Sr2Pd3CuSi4 [P-4m2] by r2SCAN => mean Bader basin volume (Sr) 17.2 Å³, mean Bader basin volume (Pd) 21.6 Å³, mean Bader basin volume (Cu) 15.4 Å³, mean Bader basin volume (Si) 17.0 Å³
AuZn2Sn4 [R-3m] by r2SCAN => mean Bader basin volume (Au) 24.6 Å³, mean Bader basin volume (Zn) 16.4 Å³, mean Bader basin volume (Sn) 26.7 Å³
Sc2HfTi3N6 [C2/m] by r2SCAN => mean Bader basin volume (Sc) 8.4 Å³, mean Bader basin volume (Hf) 10.6 Å³, mean Bader basin volume (Ti) 8.0 Å³, mean Bader basin volume (N) 12.2 Å³
Sc₄As₂PS [P2/m] by r2SCAN => mean Bader basin volume (Sc) 10.8 Å³, mean Bader basin volume (As) 29.0 Å³, mean Bader basin volume (P) 27.8 Å³, mean Bader basin volume (S) 25.9 Å³
Hf₄CoP [P4/mcc] by r2SCAN => mean Bader basin volume (Hf) 17.2 Å³, mean Bader basin volume (Co) 18.1 Å³, mean Bader basin volume (P) 19.8 Å³
C₁₆H₁₀BrNO₃ [P-1] by r2SCAN+rVV10 => mean Bader basin volume (C) 9.8 Å³, mean Bader basin volume (H) 5.8 Å³, mean Bader basin volume (O) 14.8 Å³, mean Bader basin volume (N) 13.4 Å³, mean Bader basin volume (Br) 35.8 Å³
TiPd₈Zn₂ [Immm] by r2SCAN => mean Bader basin volume (Ti) 9.5 Å³, mean Bader basin volume (Pd) 16.7 Å³, mean Bader basin volume (Zn) 10.9 Å³
La₃AuN [Cmcm] by r2SCAN+rVV10 => mean Bader basin volume (La) 25.1 Å³, mean Bader basin volume (Au) 37.0 Å³, mean Bader basin volume (N) 15.2 Å³
Hf2TiRh4As4 [Pm] by r2SCAN => mean Bader basin volume (Hf) 13.3 Å³, mean Bader basin volume (Ti) 10.4 Å³, mean Bader basin volume (Rh) 18.0 Å³, mean Bader basin volume (As) 18.9 Å³
Cs2PtI4Br2 [I4/mmm] by r2SCAN+rVV10 => mean Bader basin volume (Cs) 37.5 Å³, mean Bader basin volume (Pt) 17.7 Å³, mean Bader basin volume (I) 44.2 Å³, mean Bader basin volume (Br) 36.8 Å³
CaVP₄O₁₂ [C2/c] by r2SCAN+U => mean Bader basin volume (Ca) 11.9 Å³, mean Bader basin volume (V) 10.2 Å³, mean Bader basin volume (P) 2.9 Å³, mean Bader basin volume (O) 16.5 Å³
WCo5 [P-62m] by r2SCAN => mean Bader basin volume (W) 13.8 Å³, mean Bader basin volume (Co) 10.8 Å³